DFT results

[r²SCAN] Sr3TiIrO7 (strontium titanium iridium oxide) (space group No. 107): average Bader volume per Sr atom = 16.1 Å^3, average Bader volume per Ti atom = 6.7 Å^3, average Bader volume per Ir atom = 11.4 Å^3, average Bader volume per O atom = 12.9 Å^3
[r²SCAN] V3S4 (space group P63/m): average Bader volume per V atom = 9.6 Å^3, average Bader volume per S atom = 23.2 Å^3